Q: What does HISS give for NaCl-type InTe (remark: without LO-TO splitting)?
A: The highest optical phonon frequency at Γ is 75 cm-1.

Q: What does PBEsol give for LaTi2PdRh in I4mm (remark: without LO-TO splitting)?
A: The highest optical phonon frequency at Γ is 270 cm-1.